Simulation summary

[r2SCAN] NiB4 (space group R-3m), +2% biaxial strain in the (0001) plane (remark: without LO-TO splitting): highest-frequency Γ mode without LO–TO splitting = 954 cm-1
[PBEsol+D3] RbK₄AuSb₂ (space group R3̄m, rhombohedral): theoretical Eg = 1.01 eV
[AM05] BaZrO₃ (space group I4/mcm, tetragonal): theoretical Eg^dir = 3.163 eV [experiment: BaZrO3 (cubic perovskite, Pm-3m): smallest direct gap 5.3 eV (Gamma-Gamma)]
[PBEsol] MnGa₂S₂Se₂ (space group P1, triclinic): directionally averaged hole effective mass (harmonic mean) = 0.424 m0, isotropic shear modulus μ (Hill approximation) = 21.45 GPa, VRH Young's modulus = 54.53 GPa, maximum local spin moment = 4.102 μB, ν_VRH = 0.271, aggregate compressional wave velocity VP = 3.948 km/s
[r2SCAN] NaLi₂AlF₆ (space group R3̄, rhombohedral): enthalpy of formation = -3.43 eV/atom
[SevenNet-l3i5 (machine-learned potential)] Sr₃Lu₂O₅Te (space group P4/mmm, tetragonal): cell volume per atom = 19.1 Å^3/atom
[PBEsol+DMFT] Ti₃Mo₃Ge₂Si (space group P6̄2m, hexagonal): largest local d moment surviving at long times in the paramagnet = 0.165 μB, max. d-shell μ_inst = 1.756 μB, quasiparticle mass enhancement factor m*/mb = 1.150
[PBEsol] Mg₃Rh₂PdIn₃ (space group P6̄2m, hexagonal): min. optical phonon freq. at Γ (imag. as negative) = 80.84 cm-1, ρph(300 K) in the ab plane = 13.63 μΩ·cm, phonon resistivity ρph parallel to c at room temperature = 26.61 μΩ·cm, electron-phonon coupling strength λ = 0.320, electron MFP at room temperature = 9.472 nm
[PBEsol] ZrTi₂SSe₅ (space group P3m1, trigonal), on the lattice of ZrSn2SSe5 (remark: doubtful: the gap is so narrow that the bands may be crossed or inverted): theoretical Eg = 0.08 eV
[LDA] CaMg2H6 (space group P4/mmm), +1.6% biaxial strain in the (110) plane: cell volume per atom = 11.5 Å^3/atom
[MACE-MPA-0 (machine-learned potential)] HfTiCu (space group P4/nmm, tetragonal): cell volume per atom = 17.2 Å^3/atom
[LDA] WC-type WN, +2% biaxial strain in the (10-10) plane, other dimensions held: theoretical Eg = 0.00 eV